DFT results

Within r²SCAN, the vacancy–Mg complex (V_O–Mg_Ti) in anatase TiO2 (remark: Mg_Ti–v_O(+2) is lower with its parts further apart; the host may rearrange around Mg_Ti–v_O(+2)) is found to have a metastable (2+/+) defect level above the top of the valence band of 0.22 eV.

Within RPA+ on HSE06's orbitals, Mg vacancy diffusion in rocksalt MgS (doubly negative) (remark: not checked against measurements) is found to have an energy barrier of the shortest elementary jump (3.68 Å) of 1.20 eV.